DFT results

Q: What does DFT (r2SCAN) give for an O atom (bonded to 2 In, 1 Ga and 1 Zn; 3.44 Å from the defect) at interstitial H (charge -1; as H on metal; nearest metals Zn at 1.8 Å, In at 1.9 Å, In at 2.8 Å, Ga at 2.8 Å and In at 3.1 Å) in a-InGaZnO4 at a low density of 5.24 g/cm³ (remark: such values missed their lab check; a learned potential made the glass; usually not the lowest form at this charge; the sign means little, as η is near 1)?
A: The ¹⁷O quadrupolar coupling constant C_Q is -2.24 MHz and the asymmetry parameter of the nuclear quadrupole interaction is 0.91.